First-principles data

Compound & Space group & Case & Theory & Result \\
\hline
monoclinic ULa$_{2}$Rb$_{2}$S$_{6}$ & C2/m, no. 12 & - & r2SCAN+rVV10 & average Bader charge of Rb 0.82 e; average Bader charge of La 1.92 e; average Bader charge of U 2.14 e; average Bader charge of S -1.27 e \\
orthorhombic Na$_{7}$H$_{5}$O & Cmcm, no. 63 & - & HSE06 & calculated smallest valence-to-conduction band separation at the same k-point 3.82 eV; calculated fundamental gap including spin–orbit effects 3.82 eV \\
Sr2PrPaBi4 & P2/m & - & r2SCAN+rVV10 & electron effective mass 2.00 m_e \\
orthorhombic Sn$_{2}$PtSr & Cmcm, no. 63 & - & r2SCAN & elastic constant C$_{44}$ 32.1 GPa; elastic constant C$_{55}$ 26.0 GPa; elastic constant C$_{66}$ 15.3 GPa \\
trigonal CoPbCaF$_{6}$ & P$\bar{3}$1c, no. 163 & - & r2SCAN+U & conduction-band density-of-states effective mass 35 m_e; N$_{c}$ at 300 K 5.1e+21 per cm³; energy separation to the next conduction band of the same spin 0.39 eV; hole mass 16 m_e; valence-band density-of-states effective mass 11 m_e; effective density of states for holes at T = 300 K 9.4e+20 per cm³ \\
rhombohedral ZrBiS$_{2}$ & R$\bar{3}$m, no. 166 & - & r2SCAN & density of states at the Fermi level with spin-orbit coupling 0.45 per eV per atom \\
monoclinic ZrCuLiTe$_{3}$ & C2/m, no. 12 & - & r2SCAN+rVV10 & unsigned quadrupole coupling constant (QCC) of Cu 20.8 MHz; highest Cu NQR frequency 10.7 MHz; zirconium electric field gradient (V$_{zz}$) -4.79 ×10²¹ V/m²; EFG asymmetry parameter η at the Zr site 0.17; unsigned quadrupole coupling constant (QCC) of Zr 20.4 MHz; highest Zr NQR frequency 6.08 MHz \\
cubic CoFe & Fd$\bar{3}$m, no. 227 & - & r2SCAN & elastic constant C$_{11}$ 297 GPa; elastic constant C$_{12}$ 149 GPa; elastic constant C$_{44}$ 141 GPa \\
orthorhombic Sn$_{2}$Ag$_{4}$Y$_{3}$Si$_{2}$ & Immm, no. 71 & 119Sn Mössbauer effect & r2SCAN & isomer shift (IS) at the Sn site relative to CaSnO$_{3}$ or SnO$_{2}$ 1.70 mm/s; nuclear quadrupole splitting of Sn -0.98 mm/s; tin electric field gradient (V$_{zz}$) 11.0 ×10²¹ V/m²; EFG asymmetry parameter η at the Sn site 0.70 \\
Co2FeRhSe6 & R3 & - & r2SCAN & n(Co 3d) per atom summed over filled states 7.8; E$_{F}$-referenced center of mass of the occupied Co 3d partial DOS -1.90 eV; n(Fe 3d) per atom summed over filled states 6.7; E$_{F}$-referenced center of mass of the occupied Fe 3d partial DOS -2.31 eV; n(Rh 4d) per atom summed over filled states 8.0; E$_{F}$-referenced center of mass of the occupied Rh 4d partial DOS -2.96 eV \\
monoclinic InZn$_{4}$Ag$_{8}$ & C2/m, no. 12 & - & r2SCAN & reflectivity (450 nm) 72 %; reflectivity (550 nm) 75 %; reflectivity (633 nm) 77 %; reflectivity (650 nm) 77 % \\
tetragonal AcLa$_{2}$O$_{4}$Br & P4/mmm, no. 123 & - & r2SCAN & La–O nearest-neighbor distance 2.31 Å; Ac–O nearest-neighbor distance 2.60 Å; La–Br nearest-neighbor distance 3.70 Å \\
monoclinic Sn$_{2}$Au$_{2}$PtSb$_{2}$ & C2/m, no. 12 & - & r2SCAN & unscreened intraband plasma energy 5.65 eV; unscreened plasma energy (minimum over polarisation directions) 4.48 eV; lowest bulk plasmon energy 14.89 eV; localised surface plasmon Q factor (−ε$_{1}$/ε$_{2}$) for 633 nm light 0.43; solar absorptance α$_{s}$ (opaque) 31 %; visible light transmission (VLT) through a 10 nm film 18 % \\
tetragonal SnCa$_{4}$Sb & P4/mmm, no. 123 & - & r2SCAN & maximum ρλ over the transport axes 36.2 ×10⁻¹⁶ Ω m² \\
SrSi2O5 & Cmce & - & HSE06 & calculated energy gap 6.23 eV \\
orthorhombic Lu$_{3}$Gd$_{5}$O$_{12}$ & I2$_{1}$2$_{1}$2$_{1}$, no. 24 & - & r2SCAN & Lu–O nearest-neighbor distance 2.22 Å; Gd–O nearest-neighbor distance 2.27 Å \\